Calculated properties

amorphous InGaZnO4, O atom (bonded to 3 In and 1 Ga at 1.99 to 2.19 Å), defect-free, quenched sample 6 by LAK on r2SCAN geometries (remark: such values missed their lab check; a learned potential made the glass) → quadrupole coupling C_Q of ¹⁷O -2.42 MHz